Computed values

The (111) surface of In28Ga3SbO48 in P-1 was studied in r²SCAN, where its surface energy per unit area equals 0.96 J/m2.
Within r²SCAN, BeFe2Si(310) in I4/mmm, no. 139 is found to have a surface energy per unit area of 2.31 J/m2.
monoclinic barium bismuthate(100) in C2/m, no. 12 was studied in r²SCAN, where its surface energy per unit area equals 0.51 J/m2.
IrRbS2(0001) in R-3m, no. 166 was studied in r²SCAN (remark: may be polar), where its surface energy per unit area equals 1.19 J/m2.
Within r²SCAN, Ba2Cu2Mg(011) in Immm, no. 71 is found to have a surface energy per unit area of 0.42 J/m2.
The (001) face of Ni2V2O7 (nickel pyrovanadate) in P21/c, no. 14 was studied in r²SCAN, where its surface energy per unit area equals 0.88 J/m2.
Within r²SCAN, Hf2LiN3(103) in Immm, no. 71 is found to have a surface energy per unit area of 1.39 J/m2.
AsGaInP(01-18) in R3m, no. 160 was studied in r²SCAN, where its surface energy per unit area equals 0.60 J/m2.
antiperovskite manganese copper nitride(310) in Pm-3m, no. 221 was studied in r²SCAN, where its surface energy per unit area equals 1.74 J/m2.
Within r²SCAN+rVV10, Cs3FTe(110) in Pm-3m, no. 221 is found to have a surface energy per unit area of 0.29 J/m2.
Within r²SCAN, BiO6Pr3(21-34) in R-3, no. 148 is found to have a surface energy per unit area of 0.88 J/m2.
Within r²SCAN, FeB-type NiY(101) (no spin) is found to have a surface energy per unit area of 1.25 J/m2.
Experimentally, In (I4/mmm) has a mean surface energy of 0.63 J/m² (generally measured just below the melting point). fcc indium(331) was studied in r²SCAN, where its surface energy per unit area equals 0.38 J/m2.
Within r²SCAN+D4, AgBr3Cd(100) in P21, no. 4 is found to have a surface energy per unit area of 0.17 J/m2.
The (11-24) surface of BaAuAs in P63/mmc was studied in r²SCAN, where its surface energy per unit area equals 0.62 J/m2.
Within r²SCAN, the (001) surface of BaSn(AsO4)2 in C2/m is found to have a surface energy per unit area of 0.71 J/m2.